DFT results

CsLi₃Ta₄O₁₂ (space group No. 204) was studied in DFT (PBEsol), where its calculated Eg equals 2.37 eV. NaAlS2 (space group I-42d) was studied in PET-OMat-S (machine-learned potential) (remark: without LO-TO splitting), where its maximum zone-center phonon frequency (no LO-TO splitting) equals 429 1/cm. Sc2S2Se (space group R-3m) was studied in HSE06+D3(BJ), where its calculated minimum direct band gap equals 3.220 eV. Within DFT (PBEsol), Hf₄TiTa (space group No. 38) is found to have a ΔHf of 0.15 eV per atom. Within hybrid DFT (HSE06), perovskite yttrium orthochromite (-0.8% [100] uniaxial strain) (remark: not the ground state) is found to have a calculated Eg of 4.08 eV. CH7P7S4 (space group Pc) was studied in rVV10, where its ΔHf equals 0.03 eV per atom. L12 PtNi3 (space group Pm-3m) (no spin) was studied in HSEsol, where its electronic DOS in a window of about ±0.4 eV centered on the Fermi energy equals 0.974 states/eV per atom. K₂AuCuSe₂ (space group No. 12) (with the lattice vectors of Rb₂AuCuSe₂) was studied in PET-OMAD-S+D3(BJ) (machine-learned potential), where its Voigt–Reuss–Hill shear modulus equals 7.87 GPa, its Young's modulus (Voigt–Reuss–Hill average) equals 19.82 GPa, its isotropic Poisson ratio (VRH) equals 0.259, its polycrystalline longitudinal elastic wave velocity vl equals 2.322 km s⁻¹, its transverse wave speed cT in a polycrystalline solid equals 1.324 km s⁻¹ and its Debye temperature from elastic constants equals 140.0 K. Within WC, Hg₃SnSe₃Te (space group No. 38) is found to have an electronic DOS in a window of about ±0.2 eV centered on the Fermi energy of 0.261 states/eV per atom. stannic oxide (space group No. 227) was studied in SevenNet-l3i5 (machine-learned potential), where its ΔHf equals -1.45 eV per atom. In experiments on SnO2 (rutile, P42/mnm), the formation enthalpy is -138.8 kcal/mol. Within DFT (r2SCAN), PdPt₂NiGe₂ (space group No. 156) (at p = 4.5 GPa) is found to have a volume of 14.7 Å³/atom. Within AM05, V₂W₂Mo₃ (space group No. 12) is found to have an electronic DOS in a window of about ±0.2 eV centered on the Fermi energy of 0.507 states/eV per atom. MgZnPb₄Sn₂Se₄S₄ (space group No. 6) (at p = 4 GPa) was studied in DFT (PBEsol), where its lattice constant a equals 7.016 Å, its unit-cell parameter b equals 3.974 Å, its unit-cell edge length c equals 13.33 Å, its density equals 7.280 g/cm3, its average nearest-neighbor distance equals 2.705 Å and its smallest first-neighbour distance of selenium equals 2.722 Å. RhLi7 (space group Fm-3m) (+3.38% shear strain between [001] and [110]) was studied in PBEsol+DMFT, where its max. long-lived d moment (PM state) equals 0.042 Bohr magnetons, its maximum equal-time d-shell moment equals 0.987 Bohr magnetons and its quasiparticle mass renormalization equals 1.044. Within SCAN+rVV10, Sc3YN2 (space group P63/mmc) is found to have a calculated Eg of 0.00 eV. Within GFN1-xTB (tight binding), Ga8P4As3Sb (space group P3m1) is found to have a volume of 23.8 Å³/atom. Mg3Al2P4 (space group C2/c) was studied in rMS-RPBEl, where its effective mass of electrons equals 0.35 m_e. Within MACE-MPA-0 (machine-learned potential), NbMoNi₃Al₃ (space group No. 25) (remark: without LO-TO splitting) is found to have a maximum zone-center phonon frequency (no LO-TO splitting) of 345 1/cm. Ba₂HfNbO₆ (space group No. 225) (biaxially strained by +3% in the (111) plane, cell otherwise fixed) was studied in hybrid DFT (HSE06), where its calculated Eg equals 0.00 eV. Within PET-MAD-S 1.6 (machine-learned potential), W₂MoSiC₄ (space group No. 156) (P3m1 ordering, 30% unlike pairs) is found to have a bulk modulus of 239 GPa. Within HSE12, Li₂MgSnTe₄ (space group No. 82) is found to have a calculated Eg of 2.31 eV. Within r²SCAN+rVV10, CoPtAgCu (space group No. 25) (with the lattice vectors of CoNiAgCu) is found to have a calculated Eg of 0.00 eV. Within DFT (PBEsol), Sc₃BiSe₂ (space group No. 71) is found to have a volume of 21.9 Å³/atom. Co₄Ni (space group No. 71) (biaxially strained by -1.6% in the (100) plane) was studied in BEEF-vdW, where its calculated Eg equals 0.00 eV.